Calculated properties

When the initial uptake of tricarbonyl(trimethylenemethane)ruthenium after the inhibitor butylphosphonic acid (100 Pa; a layer with a one-molecule gap in each cell wherever it stays) on Si(100)-(2×1):H with one H per dimer atom versus amorphous SiO2 with 4.1 OH nm⁻² (gas-phase precursor at a pressure of 10 Pa) is calculated with transition-state theory on rev-vdW-DF2//r2SCAN+rVV10 (no better than guessing on published processes) (remark: this method missed its lab check on sticking probabilities; first steps on ideal surfaces, not a film's selectivity; one patch of a glass that a learned potential made; the limits are for a further step that takes 1 s or no time; the reference surface relaxed to a lower form; the slab has a lower form; this approach missed its lab check on selectivity; uptake on H-terminated Si is rough; uptake on SiO2 may be too high), the lower-bound log10 uptake selectivity (rate on H-terminated Si over rate on SiO2) at 350 °C is 0.8 and the upper bound on log10 of the ratio of the uptake rate on H-terminated Si to that on SiO2 at 350 °C is 1.9.
When a N substitutional on O in rutile tin(IV) oxide [P42/mnm] (charge +3, spin 1, about C1 symmetry, nucleus: O with 1 N at 1.27 Å and 2 Sn at 2.30 to 2.31 Å, 1.27 Å from the atom with the most spin) is calculated with HSE06 (remark: this charge is never the stable one), the ¹⁷O isotropic hyperfine coupling constant is -20.8 MHz, the ¹⁷O axial hyperfine parameter b with A∥ = a + 2b is 20.5 MHz, the ¹⁷O quadrupolar coupling constant C_Q is -8.46 MHz, the asymmetry parameter of the electric-field-gradient (EFG) tensor is 0.09, the net spin within the atom's Voronoi cell is 0.450 electrons and the spin-up minus spin-down s occupation in the atom's PAW sphere is 0.007 electrons.
When a (100) slab in vacuum with 8 cation layers cleaved from bulk rock-salt GaN (space group Fm-3m) (clean slab) is calculated with r2SCAN+rVV10 (remark: not checked against measurements), the avg. bond length of surface N (CN = 5) is 2.11 Å and the mean Bader charge q_B of μ_5-N at the surface is -1.65 e.
We ran scalar-relativistic MP2 on a pair of neutral Pd and Os atoms in vacuum (lowest potential curve found, separated-atom asymptote set to zero) (remark: not checked against measurements; lacks spin-orbit coupling, which matters here) and found that its interaction energy at a separation of 1.1 Å is 151.7 eV, its interaction energy at a separation of 1.2 Å is 92.96 eV, its interaction energy at a separation of 1.3 Å is 56.71 eV, its interaction energy at a separation of 1.4 Å is 34.36 eV, its interaction energy at a separation of 1.5 Å is 20.58 eV and its interaction energy at a separation of 1.6 Å is 11.96 eV.
When the reaction N-H* + EtI → N-C2H5* + HI (EtI = iodoethane) on a-Si3N4 slab terminated by NH2 (4.3 nm⁻²) and NH (4.3 nm⁻²) (in-plane cell area 1.16 nm², pressure of the gas 10 Pa) is calculated with transition-state theory on HSE06-D3(BJ)//r2SCAN+rVV10 (remark: r2SCAN+rVV10 missed its lab check on sticking probabilities; its edge-sharing tetrahedra may be unusually reactive; one patch of a glass that a learned potential made; the slab has a lower form), the Arrhenius activation energy for reaction from the adsorbed state (250 °C) is 1.39 eV, the log10 of the surface reaction rate constant relative to the adsorbed state, k in s⁻¹, T = 250 °C is -0.6 and the base-10 logarithm of the reactive sticking coefficient, 250 °C is -11.2.
When yttrium atom replacing selenium in a free-standing 2H-MoSe2 monolayer is calculated with HSE06 (remark: such values missed their lab check), the ε(1+/0) − E_v is 0.50 eV, the E_c − ε(1+/0) is 1.47 eV, the ε(+1/0) vs. vacuum is -5.22 eV, the ε(0/1-) − E_v is 1.44 eV, the E_c − ε(0/1-) is 0.54 eV and the ε(0/-1) vs. vacuum is -4.28 eV.
When Cu(H2O)4⁺ (aq) (tetrahedral shape, 2S + 1 = 1) is calculated with B3LYP-D4/C-PCM with no outer waters, the harmonic frequency of the highest-energy normal mode is 3836 cm^-1.
When the Si(CH3)3(N(C(CH3)(NCH3))(CH3)) adsorbate on a Co(0001) slab is calculated with rev-vdW-DF2 (remark: this method missed its lab check on binding energies), the free energy of adsorption with harmonic vibrational contributions at 200 °C and 10 Pa is 0.27 eV, the free energy of adsorption with harmonic vibrational contributions at 300 °C and 10 Pa is 0.62 eV and the free energy of adsorption with harmonic vibrational contributions at 400 °C and 10 Pa is 0.96 eV.
We ran transition-state theory on r2SCAN+rVV10 on a single Ru adatom on W(110) with Zr in a quarter of its top layer (remark: not checked against measurements; the added element's arrangement is assumed) and found that its adatom hop rate per path along the easy diffusion direction at 25 °C is 1e-19 s⁻¹, its adatom hop rate per path along the easy diffusion direction at 100 °C is 2.2e-13 s⁻¹, its adatom hop rate per path along the easy diffusion direction at 250 °C is 3.5e-06 s⁻¹ and its adatom hop rate per path along the easy diffusion direction at 400 °C is 0.034 s⁻¹.
We ran PBEsol ΔSCF on r2SCAN+rVV10 geometries on a surface O atom (bonded to H and 2 Hf; 0.3 Å below the adsorbate-free surface's top heavy atom) beside intact adsorbed aniline on hydroxylated monoclinic HfO2(-111), with 2.3 terminal OH and 2.3 bridging OH per nm² (coverage 0.76 per nm²) (remark: its lab check passed, but had no case like this) and found that its O 1s core ionization energy (relative to the vacuum level of the surface with no adsorbate, calibrated using one experimental peak) is 536.40 eV and its O 1s chemical shift referenced to the substrate's own O 1s line is 1.05 eV.
When tin-doped HfO2 in the non-polar orthorhombic Pbcn structure, with Sn on 3.12% of cation sites and uncompensated V_O on 1.56% of O sites (fully relaxed, single Hf31SnO63 SQS) is calculated with PBEsol (remark: not checked against measurements), the energy relative to the polar orthorhombic Pca2_1 phase is 64.0 meV per formula unit.
When a surface Ru atom (bonded to 2 H and 9 Ru, and to Br of the adsorbate; level with the adsorbate-free surface's top heavy atom; one of 3 alike) beside adsorbed atomic Br on ruthenium (0001) bearing a complete H adlayer in the fcc positions (adsorbed at a surface density of 0.99 × 10¹⁴ per cm²) is calculated with PBEsol ΔSCF on r2SCAN+rVV10 geometries (remark: a bond of the surface opens), the Ru 3d5/2 core-electron binding energy (CEBE) from E_F on a scale anchored to one measured line is 279.85 eV and the Ru 3d5/2 chemical shift referenced to the substrate's own Ru 3d5/2 line is -0.15 eV.